Computed values

TaGeTe4 in Cmc21; r2SCAN-L (remark: doubtful: it includes the strain energy of another functional's geometry); ΔHf: -0.19 eV/atom
Ni4Au2Sn7 in C2/m; optPBE-vdW (remark: doubtful: it includes the strain energy of another functional's geometry); ΔHf: -0.16 eV/atom
GaAl2B2N5 in #44; r²SCAN; ΔHf: -1.09 eV/atom
HfPt2S2Se4 in #12; SevenNet-l3i5+D3(BJ) (machine-learned potential); ΔHf: -0.76 eV/atom
RbNaCuP in #11; PBEsol; ΔHf: -0.30 eV/atom
Sr3MgIn2 in #123; vdW-DF-cx (remark: doubtful: it includes the strain energy of another functional's geometry); ΔHf: -0.42 eV/atom
Au8Zn2Sn in C2/m; HSE06 (remark: doubtful: it includes the strain energy of another functional's geometry); ΔHf: -0.12 eV/atom
CuCdHgAlSe4 in #82; LDA; ΔHf: -0.50 eV/atom